the reaction Rh(hfac)* + O* → Rh* + CF3C(O)2CHC(CF3)O* on Rh(211) (hfac: hexafluoroacetylacetonate) was studied in RPBE//rev-vdW-DF2, where its activation barrier from the separately adsorbed reactants equals 1.94 eV.
Within r2SCAN+rVV10, the reaction O-Si(SiCl3)Cl2* + NH3 → O-Si(SiCl3)Cl(NH2)* + HCl (co-reactant's ligand exchange; following O-H* + Si2Cl6 → O-Si(SiCl3)Cl2* + HCl; the grafted Si is bonded to one O of the surface; SiCl3 = trichlorosilyl) on α-cristobalite SiO2(101) with 4.9 single Si-OH groups per nm² (1.63 nm² cell) (remark: this method missed its lab check on barriers; the saddle covers only part of the step) is found to have an activation barrier (from the adsorbed state) of 0.66 eV, a transition-state energy (relative to the separated reactants) of -0.26 eV, a reverse barrier (from an intermediate) of 0.56 eV and an overall barrier (largest rise from any state to a later one, desorption included) of 1.07 eV.
Within PBEsol on r2SCAN+rVV10 geometries, CaTiO3 in its perovskite form ((110) film at +2% biaxial strain, space group Pna21, pseudocubic axes a ≤ b) (remark: not checked against measurements) is found to have a mean Born effective charge of O along a of -3.10 e, a mean Born effective charge of O along b of -3.10 e and a mean Born effective charge of O along c of -2.91 e.
The H–O complex (H(i)–O(i)) in diamond cubic Si in Fd-3m (net spin 0 μB at charge +1 and 1 μB at charge 0) was studied in DFT-r2SCAN (remark: one charge is never the lowest (negative U); such barriers missed their lab check, and real ones can be far lower), where its Marcus capture barrier (electron capture at charge +1) equals 0.04 eV and its Marcus capture barrier (hole capture at charge 0) equals 1.82 eV.